r²SCAN+rVV10 predicts that a Pca2_1 ZrO2 (001) slab in vacuum (6 cation layers) (polar axis [001], 1 × (O → NH) per side per 27 Å², surfaces named by the polarization before relaxation) (remark: not checked against measurements; the film left that phase as it relaxed, and what it became depends on the search) has an eff. coordination no., cation layer 1 from the positive-polarization side of 4.9, an eff. coordination no., cation layer 2 from the positive-polarization side of 6.3, an eff. coordination no., cation layer 3 from the positive-polarization side of 6.5, an eff. coordination no., cation layer 4 from the positive-polarization side of 6.5, an eff. coordination no., cation layer 5 from the positive-polarization side of 6.3 and an eff. coordination no., cation layer 6 from the positive-polarization side of 4.9. r²SCAN+rVV10 gives an unsupported (100) nanosheet comprising 6 cationic layers of m-Hf0.5Zr0.5O2 (P21/c) (strained -1.5% along both in-plane axes, Hf and Zr on alternating atomic planes, nothing adsorbed) (remark: not checked against measurements) an eff. coordination no., cation layer 1 from the surface, avg. of both faces of 5.3, an eff. coordination no., cation layer 2 from the surface, avg. of both faces of 6.8 and an eff. coordination no., cation layer 3 from the surface, avg. of both faces of 6.8.